First-principles data

SnV2O6 [C2/c, No. 15]
functional: r²SCAN
cell volume per atom: 11.3 A^3/atom

Rb6GaBAs4 [C2, No. 5]
functional: PBEsol
cell volume per atom: 36.8 A^3/atom